First-principles data

WO adsorbed on Si-terminated tetragonal WSi2(112) precovered with 12.1 O per nm², 1.24 nm² cell | rev-vdW-DF2 (remark: the surface itself rearranges; the layer rearranges into a higher form than its reference, and a lower one may exist; may include a further rebuilding of the surface) | nearest surface Si distance from adsorbate W 2.40 Å | shortest tungsten-tungsten bond from adsorbate to surface 2.47 Å | nearest surface Si distance from adsorbate O 1.68 Å | length of the W–O bond in the adsorbed state 1.91 Å